compound & space group & system & method & remark & result \\
\hline
hexagonal nickel(II) telluride & - & - & HISS & - & density of states within about 0.4 eV of the Fermi level 0.454 states/eV per atom \\
Hf2IrAl3 & R-3m, #166 & neutral aluminum antisite on the hafnium site, 24-atom simulation cell & mTASK & - & density of states within about 0.4 eV of the Fermi level 0.485 states/eV per atom \\
Ba3Sc2BiO9 & P-3m1, #164 & - & HSE06 & - & density of states within about 0.4 eV of the Fermi level 0.486 states/eV per atom \\
indium monotelluride-II & - & indium-site copper, on 1 of 16 sublattice sites & r2SCAN & - & density of states within about 0.4 eV of the Fermi level 0.393 states/eV per atom \\
Na3NiF6 & P21/c & Cl substituting for F (site 2 of 3), 1 in 24 & PBEsol & - & density of states within about 0.4 eV of the Fermi level 0.247 states/eV per atom; spin polarisation near the Fermi level 89.29 %; net spin moment of the cell 4 μB; largest spin moment on one atom 0.819 μB \\
6R-tantalum disulfide & R3m, #160 & tantalum-site titanium (site 1 of 2), on 1 of 8 sublattice sites & LDA & doubtful: the cells may differ in a second way, such as a distortion that only some of them made, so their differences needn't come from the stated change & density of states within about 0.4 eV of the Fermi level 0.496 states/eV per atom \\
VPt3S8 & P-3m1, #164 & - & LDA & - & density of states within about 0.4 eV of the Fermi level 0.279 states/eV per atom; spin polarisation near the Fermi level 60.54 %; largest spin moment on one atom 1.179 μB \\
RuCoNiCu2Al5 & Amm2, #38 & - & PBEsol & - & density of states within about 0.4 eV of the Fermi level 0.333 states/eV per atom; shear modulus (Hill average) 83.81 GPa; Young's modulus (Hill average) 215.7 GPa; highest zone-centre vibration of the computed cell 389.1 cm⁻¹; largest spin moment on one atom 0.129 μB; energy of mixing from RuNi2Cu2Al5 and RuCo2Cu2Al5 in the Amm2 structure -5.215 meV/atom \\
CeNiAs & P-6m2, #187 & arsenic-site silicon, on 1 of 8 sublattice sites & r2SCAN & doubtful: the cells may be in different spin or electronic states, so their differences needn't come from the stated change & density of states within about 0.4 eV of the Fermi level 1.146 states/eV per atom; spin polarisation near the Fermi level 68.11 %; net spin moment of the cell 7.042 μB; largest spin moment on one atom 0.793 μB \\
La2Ag4ZnAl3 & C222, #21 & - & optB88-vdW & - & density of states within about 0.4 eV of the Fermi level 0.675 states/eV per atom \\
MoPt2 & Cmcm, #63 & - & r²SCAN+SOC & - & density of states within about 0.4 eV of the Fermi level 0.564 states/eV per atom \\
BaSrAu4 & P6/mmm, #191 & - & HSE06 & - & density of states within about 0.4 eV of the Fermi level 0.288 states/eV per atom \\
La4PdAg3 & P4/mmm, #123 & - & SG4 & - & density of states within about 0.4 eV of the Fermi level 1.035 states/eV per atom \\
Ta4ZnGaC2 & P-6m2, #187 & gallium-site cadmium, on 1 of 4 sublattice sites & r²SCAN+rVV10 & - & density of states within about 0.4 eV of the Fermi level 0.334 states/eV per atom \\
Ca2Pt4Zn3Ga & P-4m2, #115 & neutral vacancy on the calcium sublattice, 30-atom simulation cell & PBEsol & - & density of states within about 0.4 eV of the Fermi level 0.324 states/eV per atom \\
Pt5PdSe12 & C2/m, #12 & - & r²SCAN+rVV10+SOC & - & density of states within about 0.4 eV of the Fermi level 0.207 states/eV per atom \\